DFT results

DFT-r2SCAN predicts that MnSe₅Sn₄ (space group #79) has a volume of 26.5 Å³ per atom. r2SCAN+rVV10 gives an atomically thin sheet of AgO₃Se (space group #11) (1 layer) a vacuum work function of 5.94 eV. BEEF-vdW gives Pd substituting for Rh in Fe5RhPt2 (space group I4/mmm) (1 in 4) a DOS within ~0.4 eV of E_F of 1.045 states/eV per atom, a spin polarization near the Fermi level of -34.71 %, a net spin magnetic moment per cell of 59.13 Bohr magnetons and a highest spin moment of any atom of 2.769 Bohr magnetons. PET-OMAD-S (machine-learned potential) predicts that a neutral Sn-on-Sb antisite in Au2Cu2SnSb (space group I4mm) (30-atom cell, from the pure elements) has a formation energy E_f of -0.28 eV. PET-MAD-S 1.6 (machine-learned potential) gives HfO₈TiW₂ (space group #35) a Voigt–Reuss–Hill shear modulus of 96.09 GPa, a Hill Young's modulus E_H of 254.5 GPa and a Poisson's ratio (Hill) of 0.325. DFT-r2SCAN predicts that Bi substituting for Po in K5CoPoO2 (space group P4/mmm) (1 in 4) has a unit cell dimension a of 5.475 Å, a c-axis length of 8.953 Å, a mean dopant–neighbour distance over the 12 closest atoms of 3.678 Å and a change in average atomic volume of 1.487 %. DFT-PBEsol gives Au₃Sc₄Sn (space group #166) a DOS within ~0.4 eV of E_F of 0.891 states/eV per atom. r2SCAN+D3(BJ) gives FInO₄W (space group #12) (remark: doubtful: it relaxed to a cell whose proportions differ from the given one's by over 8%) a calculated largest eigenvalue gap in the neighborhood of the Fermi level of 5.003 eV and a calculated E_gap (HOMO-LUMO) of 5.003 eV. DFT-r2SCAN gives a Cu atom occupying a Ni lattice site in GaNi₂O₄ (space group #141) (1 in 8) (remark: doubtful) a ΔE_sub of 1.14 eV. TASK gives a neutral Te monovacancy (site 3 of 7) in Cd₆HgTe₇ (space group #160) (42-atom cell) a calculated largest eigenvalue gap in the neighborhood of the Fermi level of 1.077 eV and a calculated E_gap (HOMO-LUMO) of 1.077 eV. PET-OMat-S (machine-learned potential) predicts that AsCu₂P₂SbSn₂ (space group #5) has a bulk elastic modulus of 62 GPa. DFT-PBEsol predicts that an Ag atom occupying a W lattice site in hexagonal O₃W (space group #191) (1 in 6) (remark: doubtful: the moment doesn't fit the electron count, so bands are partly filled on this k-mesh) has a calculated E_gap (HOMO-LUMO) of 0.000 eV. r2SCAN+D3(BJ) predicts that a (100)-oriented surface of AuPSr (space group #109) (8.5 Å film) has a vacuum work function of 3.27 eV. DFT-PBEsol predicts that a Ni atom occupying a Pt lattice site in HfPtRhZn (space group #119) (1 in 8) has a ΔE_sub of 1.19 eV. DFT (LDA) predicts that the (100) surface of Sr2CoPtO6 (space group I4/m) (7.9 Å film) has a DOS within ~0.2 eV of E_F of 0.668 states/eV per atom, a spin polarization near the Fermi level of -35.10 % and a highest spin moment of any atom of 1.879 Bohr magnetons. rVV10 gives Hf₃S₄Se₂ (space group #157) a stiffness matrix element C13 of 10.84 GPa, a stiffness matrix element C33 of 41.76 GPa, a stiffness matrix element C44 of 10.12 GPa and a Poisson's ratio (Hill) of 0.235. DFT-PBEsol gives a (112̄0)-oriented surface of Co₃Cu₅ (space group #166) (3.7 Å film) a vacuum work function of 4.54 eV. r2SCAN+D3(BJ)-ATM gives a N atom occupying an O lattice site (2-fold site) in InO₄W (space group #14) (1 in 16) (remark: doubtful: it includes the strain energy of another functional's geometry) a ΔE_sub of 2.38 eV. DFT-r2SCAN predicts that AgCaGeNi (space group #129) has a volume of 19.7 Å³ per atom. rMS-RPBEl predicts that lacunar spinel GaSe₈V₄ (space group #216) has a DOS within ~0.4 eV of E_F of 0.229 states/eV per atom, a spin polarization near the Fermi level of -37.69 % and a highest spin moment of any atom of 1.362 Bohr magnetons. DFT-PBEsol gives a Cd atom occupying an Al lattice site (next to 6 Al, 2 Fe and 4 La) in Al₄FeLa (space group #51) (1 in 16) a ΔE_sub of 0.72 eV. DFT-PBEsol gives a neutral Ge-on-Y antisite in YPt2Ge (space group P63/mmc) (32-atom cell) a DOS within ~0.4 eV of E_F of 0.399 states/eV per atom. vdW-DF3-opt1 predicts that a neutral N vacancy (site 2 of 2) in Zr8In2C3N3 (space group P-3m1) (48-atom cell) has a DOS within ~0.4 eV of E_F of 0.342 states/eV per atom. DFT-r2SCAN gives the (11-20) surface of LuBiO3 (space group R3c) (8.8 Å film) a calculated lowest direct bandgap of 2.832 eV. DFT-r2SCAN gives a (010)-oriented surface of Cd₂S₂TeZn (space group #8) (8.3 Å film) an ionisation energy of 5.94 eV. DFT-r2SCAN predicts that a Ru atom occupying a Pt lattice site (site 1 of 3) in CuLa₂Pt₄Si₃ (space group #21) (1 in 12) has a DOS within ~0.4 eV of E_F of 0.463 states/eV per atom. r2SCAN+rVV10 predicts that Ca₂GaMnO₅ (space group #8) has a DOS within ~0.4 eV of E_F of 0.068 states/eV per atom, a spin polarization near the Fermi level of 100 % and a highest spin moment of any atom of 3.465 Bohr magnetons. LDA (VWN) gives a neutral In monovacancy in InRh₇ (space group #225) (32-atom cell) a DOS within ~0.4 eV of E_F of 1.207 states/eV per atom. r2SCAN+D3(BJ) gives BaInPd (space group #189) (remark: doubtful: it includes the strain energy of another functional's geometry) an E_form of -0.63 eV per atom. DFT-PBEsol gives Bi₂Pd₃S₂ (space group #199) a DOS within ~0.4 eV of E_F of 0.282 states/eV per atom. SevenNet-0 (machine-learned potential) predicts that a (010)-oriented surface of AgCs₂CuO₄ (space group #38) (7.8 Å film) has an E_surf of 0.18 J/m^2. r2SCAN+SOC gives rock salt HfN a DOS within ~0.4 eV of E_F of 0.275 states/eV per atom.